Calculated properties

TlBiFe2O5 (P4/mmm) / r2SCAN+U / density: 8.39 g/cm³
potassium strontium vanadate (Pnma) / r2SCAN / density: 3.72 g/cm³ / energy above competing phases: -41 meV/atom / cohesive energy: 5.55 eV/atom